{"compound": "a-SiO₂ terminated by OH at an areal density of 4.1 nm⁻²", "system": "band of the Si-O stretch of O bonded to Hf and Si (mixed with the motion of the slab's own bonds; the lower in wavenumber of 2 such; one mode per cell) at the reacting site before the step O-H* + (O)2Hf(C5H5)(NMe2)* → (O)3Hf(C5H5)* + HNMe2 (earlier: HfCp(NMe2)3 binds at O-H and loses NMe2 as HNMe2, then the grafted group loses NMe2 as HNMe2 to another O-H), simulation cell of 1.5 nm²", "method": "r2SCAN+rVV10", "remark": "such values missed their lab check in r2SCAN+rVV10; one small patch, and a learned potential made the glass", "harmonic vibrational frequency [cm^-1]": 960}